{"formula": "Bi2SnSe4", "sg": "Cmcm", "xc": "r2SCAN+rVV10", "field gradient Vzz (Bi) [×10²¹ V/m²]": -3.25, "field gradient's asymmetry (Bi)": 0.78, "quadrupole coupling size (Bi) [MHz]": 33.2, "highest NQR line (Bi) [MHz]": 5.25, "field gradient Vzz (Sn) [×10²¹ V/m²]": 20.0, "field gradient's asymmetry (Sn)": 0.21}
{"formula": "SrMgIn4", "sg": "Immm", "xc": "r²SCAN", "field gradient Vzz (Sr) [×10²¹ V/m²]": 1.95, "field gradient's asymmetry (Sr)": 0.41, "quadrupole coupling size (Sr) [MHz]": 14.4, "highest NQR line (Sr) [MHz]": 2.36, "field gradient Vzz (Mg) [×10²¹ V/m²]": 1.05, "field gradient's asymmetry (Mg)": 1}
{"formula": "SrIn2Ge2", "sg": "P-3m1", "xc": "r²SCAN", "field gradient Vzz (Sr) [×10²¹ V/m²]": 0.73, "field gradient's asymmetry (Sr)": 0.00, "quadrupole coupling size (Sr) [MHz]": 5.39, "highest NQR line (Sr) [MHz]": 0.898, "field gradient Vzz (In) [×10²¹ V/m²]": 4.08, "field gradient's asymmetry (In)": 0.00}
{"formula": "Pd6Cu2Ge", "sg": "C2/m", "xc": "r²SCAN", "field gradient Vzz (Cu) [×10²¹ V/m²]": -0.76, "field gradient's asymmetry (Cu)": 0.27, "quadrupole coupling size (Cu) [MHz]": 4.03, "highest NQR line (Cu) [MHz]": 2.04, "field gradient Vzz (Ge) [×10²¹ V/m²]": 7.31, "field gradient's asymmetry (Ge)": 0.76}
{"formula": "Cd2VO3(PO4)", "sg": "Cm", "xc": "r²SCAN", "field gradient Vzz (Cd) [×10²¹ V/m²]": 6.55, "field gradient's asymmetry (Cd)": 0.82, "field gradient Vzz (V) [×10²¹ V/m²]": 5.09, "field gradient's asymmetry (V)": 0.37, "quadrupole coupling size (V) [MHz]": 6.40, "highest NQR line (V) [MHz]": 1.35}
{"formula": "MgPd8Te2", "sg": "P-1", "xc": "r²SCAN", "field gradient Vzz (Mg) [×10²¹ V/m²]": 1.98, "field gradient's asymmetry (Mg)": 0.23, "quadrupole coupling size (Mg) [MHz]": 9.51, "highest NQR line (Mg) [MHz]": 2.82, "field gradient Vzz (Te) [×10²¹ V/m²]": -6.64, "field gradient's asymmetry (Te)": 0.96}
{"formula": "YScAu4Al2", "sg": "R-3m", "xc": "r²SCAN", "field gradient Vzz (Y) [×10²¹ V/m²]": -1.18, "field gradient's asymmetry (Y)": 0.00, "field gradient Vzz (Sc) [×10²¹ V/m²]": -0.51, "field gradient's asymmetry (Sc)": 0.00, "quadrupole coupling size (Sc) [MHz]": 2.73, "highest NQR line (Sc) [MHz]": 0.584}
{"formula": "Cu4Si", "sg": "#74", "xc": "r²SCAN", "field gradient Vzz (Si) [×10²¹ V/m²]": -1.66, "field gradient's asymmetry (Si)": 0.98}
{"formula": "Sc3RuRh2Ge3", "sg": "Amm2", "xc": "r²SCAN", "field gradient Vzz (Ru) [×10²¹ V/m²]": 6.92, "field gradient's asymmetry (Ru)": 0.26, "quadrupole coupling size (Ru) [MHz]": 77.0, "highest NQR line (Ru) [MHz]": 22.8, "field gradient Vzz (Rh) [×10²¹ V/m²]": 3.79, "field gradient's asymmetry (Rh)": 0.90}
{"formula": "ScCs3Sb2", "sg": "#72", "xc": "r2SCAN+rVV10", "field gradient Vzz (Sc) [×10²¹ V/m²]": -2.01, "field gradient's asymmetry (Sc)": 0.46, "quadrupole coupling size (Sc) [MHz]": 10.7, "highest NQR line (Sc) [MHz]": 2.24, "field gradient Vzz (Sb) [×10²¹ V/m²]": 5.91, "field gradient's asymmetry (Sb)": 0.40}
{"formula": "C10H18N2S2", "sg": "C2/c", "xc": "r2SCAN+rVV10", "field gradient Vzz (N) [×10²¹ V/m²]": -6.57, "field gradient's asymmetry (N)": 0.08, "quadrupole coupling size (N) [MHz]": 3.25, "highest NQR line (N) [MHz]": 2.50, "field gradient Vzz (S) [×10²¹ V/m²]": -20.2, "field gradient's asymmetry (S)": 0.87}
{"formula": "FeMnO4", "sg": "#13", "xc": "r2SCAN+U", "field gradient Vzz (Mn) [×10²¹ V/m²]": -0.91, "field gradient's asymmetry (Mn)": 0.21, "quadrupole coupling size (Mn) [MHz]": 7.24, "highest NQR line (Mn) [MHz]": 2.15, "field gradient Vzz (Fe) [×10²¹ V/m²]": 2.03, "field gradient's asymmetry (Fe)": 0.92}
{"formula": "LaRh6Si3Sb", "sg": "P-6m2", "xc": "r²SCAN", "field gradient Vzz (Sb) [×10²¹ V/m²]": 2.90, "field gradient's asymmetry (Sb)": 0.00, "quadrupole coupling size (Sb) [MHz]": 38.1, "highest NQR line (Sb) [MHz]": 11.4}
{"formula": "Al2Ru2CaB", "sg": "#123", "xc": "r²SCAN", "field gradient Vzz (Ca) [×10²¹ V/m²]": -2.44, "field gradient's asymmetry (Ca)": 0.00, "quadrupole coupling size (Ca) [MHz]": 2.41, "highest NQR line (Ca) [MHz]": 0.516, "field gradient Vzz (Ru) [×10²¹ V/m²]": 8.93, "field gradient's asymmetry (Ru)": 0.47}
{"formula": "Na3RaAs2", "sg": "Immm", "xc": "r2SCAN+rVV10", "field gradient Vzz (Ra) [×10²¹ V/m²]": 28.2, "field gradient's asymmetry (Ra)": 0.45}
{"formula": "cesium tetrabromoaluminate", "sg": "#62", "xc": "r2SCAN+rVV10", "field gradient Vzz (Cs) [×10²¹ V/m²]": -3.09, "field gradient's asymmetry (Cs)": 0.19, "quadrupole coupling size (Cs) [MHz]": 0.256, "highest NQR line (Cs) [MHz]": 0.055, "field gradient Vzz (Al) [×10²¹ V/m²]": -0.33, "field gradient's asymmetry (Al)": 0.65}
{"formula": "TaNb2VN", "sg": "P4/mmm", "xc": "r²SCAN", "field gradient Vzz (Nb) [×10²¹ V/m²]": -2.98, "field gradient's asymmetry (Nb)": 0.29, "quadrupole coupling size (Nb) [MHz]": 23.1, "highest NQR line (Nb) [MHz]": 3.82, "field gradient Vzz (V) [×10²¹ V/m²]": -11.5, "field gradient's asymmetry (V)": 0.00}
{"formula": "Zn8Sc", "sg": "#139", "xc": "r²SCAN", "field gradient Vzz (Sc) [×10²¹ V/m²]": -0.25, "field gradient's asymmetry (Sc)": 0.00, "quadrupole coupling size (Sc) [MHz]": 1.32, "highest NQR line (Sc) [MHz]": 0.283}
{"formula": "AcIrAsO", "sg": "P4/nmm", "xc": "r²SCAN", "field gradient Vzz (O) [×10²¹ V/m²]": 1.35, "field gradient's asymmetry (O)": 0.00, "quadrupole coupling size (O) [MHz]": 0.838, "highest NQR line (O) [MHz]": 0.252}
{"formula": "Ba6PTe2Br3", "sg": "#12", "xc": "r2SCAN+rVV10", "field gradient Vzz (P) [×10²¹ V/m²]": 0.84, "field gradient's asymmetry (P)": 0.11, "field gradient Vzz (Te) [×10²¹ V/m²]": 3.48, "field gradient's asymmetry (Te)": 0.05}
{"formula": "Bi2Sn2PtSe2", "sg": "#12", "xc": "r2SCAN+rVV10", "field gradient Vzz (Se) [×10²¹ V/m²]": -3.69, "field gradient's asymmetry (Se)": 0.39}
{"formula": "C7H11CuI2N2", "sg": "#12", "xc": "r2SCAN+rVV10", "field gradient Vzz (Cu) [×10²¹ V/m²]": 1.44, "field gradient's asymmetry (Cu)": 0.25, "quadrupole coupling size (Cu) [MHz]": 7.67, "highest NQR line (Cu) [MHz]": 3.88}
{"formula": "PdNi2MnN", "sg": "#123", "xc": "r²SCAN", "field gradient Vzz (Mn) [×10²¹ V/m²]": -6.64, "field gradient's asymmetry (Mn)": 0.00, "quadrupole coupling size (Mn) [MHz]": 53.0, "highest NQR line (Mn) [MHz]": 15.9, "field gradient Vzz (Ni) [×10²¹ V/m²]": 2.94, "field gradient's asymmetry (Ni)": 0.53}
{"formula": "YSc4Al2", "sg": "R-3m", "xc": "r²SCAN", "field gradient Vzz (Y) [×10²¹ V/m²]": 0.59, "field gradient's asymmetry (Y)": 0.00, "field gradient Vzz (Al) [×10²¹ V/m²]": 0.06, "field gradient's asymmetry (Al)": 0.00, "quadrupole coupling size (Al) [MHz]": 0.218, "highest NQR line (Al) [MHz]": 0.066}
{"formula": "InBa3Sb3", "sg": "#64", "xc": "r2SCAN+rVV10", "field gradient Vzz (In) [×10²¹ V/m²]": -4.01, "field gradient's asymmetry (In)": 0.69, "quadrupole coupling size (In) [MHz]": 74.9, "highest NQR line (In) [MHz]": 12.0}
{"formula": "Sr6P3N", "sg": "#148", "xc": "r2SCAN+rVV10", "field gradient Vzz (P) [×10²¹ V/m²]": -1.65, "field gradient's asymmetry (P)": 0.89}
{"formula": "ScAgRbCl5", "sg": "#15", "xc": "r2SCAN+rVV10", "field gradient Vzz (Sc) [×10²¹ V/m²]": 1.91, "field gradient's asymmetry (Sc)": 0.58, "quadrupole coupling size (Sc) [MHz]": 10.1, "highest NQR line (Sc) [MHz]": 2.10}
{"formula": "Ag(NH3)CN", "sg": "Pbcm", "xc": "r2SCAN+rVV10", "field gradient Vzz (Ag) [×10²¹ V/m²]": -28.8, "field gradient's asymmetry (Ag)": 0.08, "field gradient Vzz (C) [×10²¹ V/m²]": -5.83, "field gradient's asymmetry (C)": 0.03}
{"formula": "GaCu2NdSr2O7", "sg": "#46", "xc": "r2SCAN+U", "field gradient Vzz (Sr) [×10²¹ V/m²]": -3.25, "field gradient's asymmetry (Sr)": 0.73, "quadrupole coupling size (Sr) [MHz]": 24.0, "highest NQR line (Sr) [MHz]": 3.82, "field gradient Vzz (Cu) [×10²¹ V/m²]": -11.3, "field gradient's asymmetry (Cu)": 0.04}
{"formula": "AlFeSr2O5", "sg": "#36", "xc": "r2SCAN+U", "field gradient Vzz (Fe) [×10²¹ V/m²]": 4.75, "field gradient's asymmetry (Fe)": 0.27, "field gradient Vzz (Al) [×10²¹ V/m²]": 2.03, "field gradient's asymmetry (Al)": 0.08, "quadrupole coupling size (Al) [MHz]": 7.20, "highest NQR line (Al) [MHz]": 2.16}
{"formula": "RhSe", "sg": "#63", "xc": "r2SCAN+rVV10", "field gradient Vzz (Rh) [×10²¹ V/m²]": 2.02, "field gradient's asymmetry (Rh)": 0.66, "field gradient Vzz (Se) [×10²¹ V/m²]": -9.24, "field gradient's asymmetry (Se)": 0.20}
{"formula": "Mn3TaHf2", "sg": "#194", "xc": "r²SCAN", "field gradient Vzz (Hf) [×10²¹ V/m²]": 3.94, "field gradient's asymmetry (Hf)": 0.18, "quadrupole coupling size (Hf) [MHz]": 321, "highest NQR line (Hf) [MHz]": 68.5, "field gradient Vzz (Ta) [×10²¹ V/m²]": -11.6, "field gradient's asymmetry (Ta)": 0.41}